{"compound": "Al₄Se₃S", "space_group": "P3m1", "system": "Ge_Al (site 3 of 4), 1 in every 16 substituted", "method": "PBE+D3", "remark": "doubtful", "net spin moment of the cell [μB]": 0.100, "largest spin moment on one atom [μB]": 0.015}
{"compound": "Hf₄S₅ClSe₂", "space_group": "P3m1", "system": "large pair separation", "method": "DFT (LDA)", "remark": "doubtful", "net spin moment of the cell [μB]": 0.006}
{"compound": "Co₃GeSnS₂", "space_group": "R3̄m", "system": "Li_Ge, 1 in every 4 substituted", "method": "DFT (PBEsol)", "net spin moment of the cell [μB]": 0.000, "largest spin moment on one atom [μB]": 0.000}
{"compound": "SnSSe", "space_group": "P3̄m1", "system": "Ta_Sn, dopant: Ta, 12.5%", "method": "B3LYP", "remark": "doubtful", "net spin moment of the cell [μB]": 0.000, "largest spin moment on one atom [μB]": 0.000}
{"compound": "WMoO6", "space_group": "P4mm", "system": "neutral W vacancy, 32-atom cell", "method": "DFT (PBE)", "net spin moment of the cell [μB]": 3.998, "largest spin moment on one atom [μB]": 1.609}
{"compound": "rhombohedral BiFeO3", "space_group": "R3c", "system": "neutral Fe-on-Bi antisite, 30-atom cell", "method": "DFT (PBEsol)", "net spin moment of the cell [μB]": 4.997, "largest spin moment on one atom [μB]": 3.868}
{"compound": "NaAgCl2", "space_group": "P2/m", "system": "neutral Na vacancy (site 2 of 2), 24-atom cell", "method": "DFT (PBE)", "net spin moment of the cell [μB]": 0.994, "largest spin moment on one atom [μB]": 0.106}
{"compound": "Ga₃BAs₄", "space_group": "P4̄3m", "system": "Hᵢ⁰, supercell size: 32 atoms", "method": "vdW-DF-cx", "net spin moment of the cell [μB]": 1, "largest spin moment on one atom [μB]": 0.462}